Calculated properties

r2SCAN+D3(BJ) run on trigonal TiHf₄S₅Se₅ (P3m1, trigonal), (0001) plane strained biaxially by +2% finished: energy relative to the unstrained structure = 8.963 meV per atom, mean biaxial stress (tension positive) = 3.000 GPa